DFT results

| Compound | Case | Theory | Remark | Initial-state Ga 1s binding-energy shift (relative to its element's mean in the defect-free film) [eV] | Initial-state Ga 1s binding-energy shift (relative to the same atom without the defect) [eV] |
|---|---|---|---|---|---|
| a-InGaZnO₄ | Ga atom (bonded to 4 O; 3.38 Å from the defect) at interstitial H (charge -1; as a hydroxyl; nearest metals Zn at 2.4 Å, Zn at 2.6 Å, In at 2.8 Å, In at 2.8 Å and In at 2.9 Å) | DFT (r2SCAN) | not checked against measurements; a learned potential made the glass; it may ionize in a larger cell; metals trap two of the electrons, and in HSE06 such forms are almost never as stable as charge +1; without the cell's charged background, about 0.2 eV higher per unit of positive charge; with the core hole its sign may differ | -0.18 | 0.20 |
| amorphous indium gallium oxide with an atomic In:Ga ratio of 1:5 | Ga atom (bonded to 4 O; 3.11 Å from the defect) at an O vacancy holding one H (charge +1; as H on metal; the missing O was bonded to 3 Ga; nearest metals Ga at 1.9 Å, Ga at 2.1 Å, Ga at 2.3 Å, In at 3.0 Å and Ga at 3.4 Å) | DFT (r2SCAN) | not checked against measurements; a learned potential made the glass; without the cell's charged background, about 0.2 eV higher per unit of positive charge; with the core hole its sign may differ | 0.20 | 0.07 |
| amorphous Ga2O3 | Ga atom (neighbours O at 1.80, 1.86, 1.87 and 1.87 Å; nearest metal Ga at 2.99 Å; 2.43 Å from the defect) at interstitial H (charge +1; as a hydroxyl; nearest metals Ga at 2.4 Å, Ga at 2.4 Å, Ga at 2.7 Å, Ga at 2.7 Å and Ga at 2.7 Å) | DFT (r2SCAN) | not checked against measurements; a learned potential made the glass; without the cell's charged background, about 0.2 eV higher per unit of positive charge; with the core hole its sign may differ | 0.15 | 0.47 |
| amorphous indium gallium oxide with an atomic In:Ga ratio of 1:2 | Ga atom (bonded to 5 O; 3.81 Å from the defect) at an O vacancy (charge +2; the missing O was bonded to 4 Ga; nearest metals Ga at 2.1 Å, Ga at 2.1 Å, Ga at 2.1 Å, Ga at 2.2 Å and Ga at 3.3 Å) | DFT (r2SCAN) | not checked against measurements; a learned potential made the glass; without the cell's charged background, about 0.2 eV higher per unit of positive charge; with the core hole its sign may differ | 0.23 | 0.24 |
| amorphous Ga-Zn oxide (Ga:Zn = 1:1) | Ga atom (bonded to 4 O; 3.05 Å from the defect) at an O vacancy holding two H (charge 0; as two H on metals; the missing O was bonded to 2 Ga and 2 Zn; nearest metals Ga at 1.9 Å, Zn at 2.3 Å, Zn at 2.7 Å, Zn at 3.0 Å and Ga at 3.0 Å) | DFT (r2SCAN) | not checked against measurements; a learned potential made the glass; with the core hole its sign may differ | 0.32 | 0.30 |
| a-InGaZnO (In:Ga:Zn = 3:1:1) | Ga atom (bonded to 4 O; 3.76 Å from the defect) at interstitial H (charge -1; as a hydroxyl; nearest metals Ga at 2.4 Å, Zn at 2.7 Å, Ga at 2.8 Å, Zn at 2.8 Å and Zn at 3.0 Å) | DFT (r2SCAN) | not checked against measurements; a learned potential made the glass; it may ionize in a larger cell; metals trap two of the electrons, and in HSE06 such forms are almost never as stable as charge +1; includes a lasting rearrangement of the glass; without the cell's charged background, about 0.2 eV higher per unit of positive charge; with the core hole its sign may differ | 0.49 | 0.17 |
| amorphous Ga-Zn oxide (Ga:Zn = 5:1) | Ga atom (neighbours O at 1.80, 1.85 and 1.90 Å; H at 1.58 Å; nearest metal Ga at 3.08 Å; 1.58 Å from the defect) at an O vacancy holding one H (charge +1; as H on metal; the missing O was bonded to 3 Ga; nearest metals Ga at 1.8 Å, Ga at 2.0 Å, Ga at 2.0 Å, Zn at 3.2 Å and Ga at 3.4 Å) | DFT (r2SCAN) | not checked against measurements; a learned potential made the glass; includes a lasting rearrangement of the glass; without the cell's charged background, about 0.2 eV higher per unit of positive charge; with the core hole its sign may differ | 0.08 | 0.10 |
| a-InGaZnO (In:Ga:Zn = 1:4:1) | Ga atom (with a share of the trapped electrons; neighbours O at 1.82, 1.88 and 1.91 Å; nearest metal Ga at 2.63 Å; 1.57 Å from the defect) at an O vacancy (charge 0; the missing O was bonded to 1 In and 2 Ga; nearest metals Ga at 1.6 Å, Ga at 1.7 Å, In at 2.0 Å, Ga at 3.0 Å and Ga at 3.3 Å) | DFT (r2SCAN) | not checked against measurements; a learned potential made the glass; with the core hole its sign may differ | 0.42 | 0.21 |
| amorphous In-Ga-Zn oxide (In:Ga:Zn = 1:3:6) | Ga atom (bonded to 4 O; 3.66 Å from the defect) at an O vacancy holding one H (charge -1; as H on metal; the missing O was bonded to 2 Ga and 2 Zn; nearest metals Ga at 1.8 Å, Ga at 2.2 Å, Zn at 2.4 Å, Zn at 2.6 Å and Zn at 2.9 Å) | DFT (r2SCAN) | not checked against measurements; a learned potential made the glass; metals trap two of the electrons, and in HSE06 such forms are almost never as stable as charge +1; without the cell's charged background, about 0.2 eV higher per unit of positive charge; with the core hole its sign may differ | 0.31 | 0.17 |
| amorphous gallium zinc oxide with an atomic Ga:Zn ratio of 1:2 | Ga atom (bonded to 4 O; 3.35 Å from the defect) at interstitial H (charge +1; as a hydroxyl; nearest metals Zn at 2.5 Å, Zn at 2.5 Å, Zn at 2.7 Å, Zn at 2.9 Å and Zn at 3.2 Å) | DFT (r2SCAN) | not checked against measurements; a learned potential made the glass; includes a lasting rearrangement of the glass; without the cell's charged background, about 0.2 eV higher per unit of positive charge; with the core hole its sign may differ | -0.42 | -0.18 |
| amorphous In-Ga-Zn oxide (In:Ga:Zn = 2:2:1) | Ga atom (bonded to 5 O; 3.49 Å from the defect) at interstitial H (charge -1; as a hydroxyl; nearest metals In at 2.5 Å, Zn at 2.5 Å, In at 2.9 Å, Zn at 3.0 Å and In at 3.2 Å) | DFT (r2SCAN) | not checked against measurements; a learned potential made the glass; metals trap two of the electrons, and in HSE06 such forms are almost never as stable as charge +1; includes a lasting rearrangement of the glass; without the cell's charged background, about 0.2 eV higher per unit of positive charge; with the core hole its sign may differ | -0.46 | -0.27 |
| a-InGaZnO (In:Ga:Zn = 2:1:2) | Ga atom (bonded to 4 O; 3.62 Å from the defect) at an O vacancy (charge 0; the missing O was bonded to 1 In and 3 Zn; nearest metals Zn at 1.5 Å, Zn at 1.6 Å, In at 2.0 Å, Zn at 3.1 Å and Ga at 3.6 Å) | DFT (r2SCAN) | not checked against measurements; a learned potential made the glass; with the core hole its sign may differ | -0.07 | -0.07 |